Calculated properties

Boltzmann equation in r²SCAN+rVV10 run on ZnBeTe2 (space group P-4m2) finished: relative coherence contribution to the lattice thermal conductivity at 300 K (BTE, r2SCAN) = 0.19 %, κ_ph anisotropy ratio (max/min, 300 K, r2SCAN-BTE) = 1.20, r2SCAN BTE phonon thermal conductivity κ_ph in the direction of poorest heat conduction at 300 K = 18.86 W/mK, r2SCAN Boltzmann-equation mean phonon linewidth relative to frequency at 300 K = 0.50 %, average lattice thermal conductivity at 300 K (r2SCAN+rVV10) = 21.4 W/mK